Simulation summary

r²SCAN predicts that rhombohedral Ti4WC4N (R-3m, rhombohedral) has a near-Fermi-level density of states (DOS, window half-width ≈ 0.4 eV) of 0.307 states/eV per atom. HSEsol gives Co at the Ru position in tetragonal MgRu2B2 (P4/mbm, tetragonal) (1 in every 12 substituted) a near-Fermi-level density of states (DOS, window half-width ≈ 0.4 eV) of 0.212 states/eV per atom. PBEsol gives Li at the Ge position in hexagonal Y5Ge3 (P63/mcm, hexagonal) (Li doping level: 8.33%) a near-Fermi-level density of states (DOS, window half-width ≈ 0.4 eV) of 0.754 states/eV per atom. PBEsol predicts that tetragonal CrRh2Sn (I4/mmm, tetragonal) has a near-Fermi-level density of states (DOS, window half-width ≈ 0.4 eV) of 0.567 states/eV per atom and a maximum local spin moment of 2.701 Bohr magnetons.